Computed values

compound & symmetry & case & theory & result \\
\hline
Zn7HgSb16F64 & C2/m, monoclinic & - & rev-vdW-DF2 & average volume per atom 14.9 Å3/atom \\
CsC7Bi3 & Pc, monoclinic & - & r2SCAN+rVV10 & mean surface energy of the equilibrium morphology 0.45 J/m2; percentage of total facet area from the dominant form in the equilibrium morphology 75 %; equilibrium crystal shape (ECS) flatness 6.22; crystal elongation from the Wulff construction 1.11 \\
CdSnN2 & Pna21 & - & HSE06 & theoretical minimum direct band gap 0.86 eV; density 6.94 g/cm3 \\
Cd3Na14Sb4O20(11-1) surface & P-1, triclinic & - & r2SCAN & surface energy σ 0.72 J/m2 \\
tantalum osmium boride Ta2OsB2 & Pmmn, orthorhombic & (001) slab & RPBE & RPBE adsorption energy of N -0.37 eV; ΔE_ads(SH) at the RPBE level -2.15 eV; E_ads(N) − E_ads(SH) (RPBE) 1.77 eV \\
copper indium titanium sulfide CuInTiS4 & Imma, orthorhombic & - & r2SCAN & magnetic moment per atom 0.00 μ_B/atom \\
lutetium oxide Lu8O11 & Cc, monoclinic & (010) slab & r2SCAN & surface energy σ 1.79 J/m2 \\
Ba2Sr2SnTe5 & C2 & interstitial H & r2SCAN, against HSE06's band edges & donor ionisation energy (E_C − E_D) 1.35 eV; acceptor level position above E_v 0.99 eV; deepest defect level measured from the nearest band edge 0.99 eV; formation energy of H_i⁺ at the VBM 0.72 eV \\